## initially bare Si(100), with buckled dimers (p(2×2)), after adding 10.2 Cl per nm², one impact of a neutral 25 eV Ar atom, incident along the normal, on a line that passes 1.95 Å from Cl 1.1 Å below the top and 1.75 Å from Si 4.3 Å below the top, slab at 0 K, depths below the host's highest atom, negative above it
r²SCAN molecular dynamics results
remark: one trajectory, not a mean
potential energy change at 39.2 fs: 2.88 eV
potential energy change at 46.1 fs: 3.70 eV
potential energy change at 68.2 fs: 13.86 eV
potential energy change at 76.8 fs: 14.38 eV
potential energy change at 233.4 fs: 14.52 eV
potential energy change at 380.4 fs: 10.46 eV

## bare Pt(111) surface, one impact of a neutral 14.3 eV Xe atom, approach at 45° from perpendicular, extrapolated incoming path passing two first-layer Pt atoms at 1.84 and 1.91 Å, target temperature 0 K, depth increasing inward from the highest host atom
r²SCAN molecular dynamics results
remark: one trajectory, not a mean
potential energy change at 251.2 fs: 3.99 eV
potential energy change at 292.6 fs: 3.07 eV

## bare W(100) surface, one impact of a neutral 8 eV He atom, normal incidence, impact parameters 1.41 and 1.74 Å to two top-layer W atoms, slab at 0 K, depth measured from the topmost host atom, positive inward
r²SCAN molecular dynamics results
remark: the total energy wasn't well conserved; one trajectory, not a mean
potential energy change at 24.2 fs: 6.82 eV
potential energy change at 27.3 fs: 4.86 eV
potential energy change at 36.1 fs: 1.28 eV
potential energy change at 39.7 fs: 0.64 eV
potential energy change at 43.2 fs: 0.39 eV
potential energy change at 50 fs: 0.34 eV